First-principles data

Formula, Symmetry, Method, Result
BaTeSe, C2, r2SCAN+rVV10, mean Bader charge (Ba) 1.43 e; mean Bader charge (Te) -0.56 e; mean Bader charge (Se) -0.87 e
C20H14Cl6Hg3N4, P-1, r2SCAN+rVV10, mean Bader charge (Hg) 0.91 e; mean Bader charge (C) 0.16 e; mean Bader charge (N) -1.06 e; mean Bader charge (H) 0.09 e; mean Bader charge (Cl) -0.52 e
sodium lithium uranium selenide Na2LiUSe4, Fmmm, r²SCAN, mean Bader charge (Na) 0.86 e; mean Bader charge (Li) 0.91 e; mean Bader charge (U) 2.02 e; mean Bader charge (Se) -1.16 e
Zr5Co4Ru, P4/mmm, r²SCAN, mean Bader charge (Zr) 1.39 e; mean Bader charge (Co) -1.33 e; mean Bader charge (Ru) -1.63 e